Computed values

Crystal; Symmetry; Case; Method; Remark; Result
La₂LiO₆Ru; C2/m; Co at the Ru position (CoRu), 1-in-4 replacement; DFT-r2SCAN; "not the ground state; doubtful: the moment doesn't fit the electron count, so bands are partly filled on this k-mesh"; "net spin magnetisation per cell 9.344 Bohr magnetons; largest on-site spin moment 1.582 Bohr magnetons"
AuIn3; -; (100) film, about 10 Å thick, with Sn for the outermost In; DFT-PBEsol; -; calculated bandgap energy 0.00 eV
CuIr₃Zn₄; I4/mmm; (100) surface plane, t_film = 8.4 Å; DFT-r2SCAN; -; surface energy σ 1.76 J m-2
WPO5; C2/c; As substituting for O (site 2 of 3), 1 in 20; MS-B86bl; doubtful: it includes the strain energy of another functional's geometry; substitution energy E_sub 4.80 eV
AgGeInS₄; I4̄; Pb at the In position (PbIn), 1-in-5 replacement; DFT-r2SCAN; -; "net spin magnetisation per cell 1 Bohr magnetons; largest on-site spin moment 0.140 Bohr magnetons"
AlNb₈; Fmmm; -; DFT-HSE06; -; density of states N(E) averaged over approximately EF ± 0.4 eV 0.797 states/eV per atom
Al₅AsP₂Sb₂; Imm2; -; SevenNet-0 (machine-learned potential); -; V/N 24.5 Å3/atom
CHf₆N₅; Cmmm; (010) surface plane, t_film = 13.6 Å; r2SCAN+rVV10+SOC; -; calculated bandgap energy 0.00 eV
Fe2PtPd; P4/mmm; (110) surface, 7.6 Å film; EAM (force field); -; surface energy σ 2.18 J m-2
GaIn₂P₂Sb; I4̄m2; -; HISS; -; calculated smallest direct gap 1.086 eV
FeSi₂Ti₂; P4/mbm; (100) surface plane, t_film = 6.0 Å; BEEF-vdW; -; "density of states N(E) averaged over approximately EF ± 0.2 eV 0.824 states/eV per atom; spin polarization near the Fermi level -14.95 %; largest on-site spin moment 2.000 Bohr magnetons"
F₆InMoZn; P312; (112̄0) surface plane, t_film = 11.0 Å; DFT-HSE06; -; "average nearest-neighbor distance 2.062 Å; extent of the slab's atomic coordinates along the surface normal 10.27 Å; shortest interatomic distance d_min 1.867 Å"
IrV₁₁; Immm; (001) surface plane, t_film = 6.2 Å; DFT-r2SCAN; -; surface energy σ 3.03 J m-2
V5Se4; I4/m; (101) surface, 9.2 Å film; MACE-MPA-0 (machine-learned potential); -; surface energy σ 1.03 J m-2
Au₂CaIn; Fm3̄m; Hg at the Au position (HgAu), 1-in-16 replacement; r2SCAN+SOC; -; substitution energy E_sub 0.29 eV
CaCoIrSi₂; I4̄m2; -; PET-OMat-S (machine-learned potential); -; formation enthalpy -0.78 eV/atom
La3Cu2Al3; P21/m; Zn substituting for Cu, 1 in 8; MACE-MPA-0 (machine-learned potential); -; substitution energy E_sub -0.14 eV
La2GeMoO8; I-4; Al substituting for Ge, 1 in 5; r2SCAN+rVV10; -; substitution energy E_sub -0.56 eV
IrNi4Zn5; P4/mmm; (110) surface, 4.1 Å film; DFT-PBEsol; doubtful; density of states N(E) averaged over approximately EF ± 0.2 eV 0.620 states/eV per atom
Sc4Ru2ZnGa; R-3m; (11-20) surface, 9.1 Å film; DFT-r2SCAN; -; WF 3.76 eV
CuPdPt₂Sc₄; R3̄m; neutral Pd vacancy (VPd), 32-site supercell, all Δμ = 0 relative to the elemental phases; DFT-r2SCAN; -; ΔEf 1.78 eV
AgHS; Ama2; Cl at the S position (ClS), 1-in-8 replacement; mBEEF; -; "calculated largest eigenvalue gap in the neighborhood of the Fermi level 0.974 eV; calculated E_gap (HOMO-LUMO) 0.000 eV"
AgFPbSe; P4/nmm; (100) surface plane, t_film = 12.3 Å; HISS; -; electron affinity 3.08 eV
Ir₂Sn₃; C2/c; (100) surface plane, t_film = 9.9 Å; DFT-PBEsol; -; calculated bandgap energy 0.00 eV